Computed values

With ωB97M-V/SMD//B3LYP-D4, we obtain for the second transition state in the aqueous cleavage of the Si-Br bond of Si(SiH3)3-Br (a cluster model of silicon after a halogen's etch) by water (helped by NH4⁺) (3 further explicit waters, etchant at 1 mol/L, associative path; at this point: Si-Br breaks and H transfer) a bond order (Wiberg) of the Si–Br linkage to the departing fragment of 0.23, an IAO charge on the central Si atom of 0.35 e and a net atomic charge of the leaving Br from IAO population analysis of -0.66 e.